Calculated properties

Re [P6₃/mmc, no. 194], vacancy-assisted Fe migration, on the Re sublattice, in a pair with one Re vacancy; optB86b-vdW on r2SCAN geometries; μ(Fe) at the transition state: 0.45 Bohr magnetons
HfB₂ [P6/mmm, no. 191], one extra Fe atom, having replaced one B by kick-out, that B pushed off its site; r²SCAN; Fe magnetic moment: 0.89 Bohr magnetons; relaxation volume ΔV_rel: 22.3 Å^3; minimum Fe-B distance: 1.91 angstrom